DFT results

Compound & System & Theory & Remark & Fermi level position above the Si$_{0.25}$Ge$_{0.75}$ VBM where the stable charge state changes between -1 and -2 [eV] \\
\hline
Ge vacancy near the SiO$_2$/relaxed Si$_{0.25}$Ge$_{0.75}$(001) interface & 3.3 Å into the Si0.25Ge0.75 from interface 2, at a site bonded to 3 Ge + 1 Si & r2SCAN & one site in one model; a nearby site is lower; a lower state of another sort isn't counted; the same calculation in HSE06 missed its lab check & 0.42 \\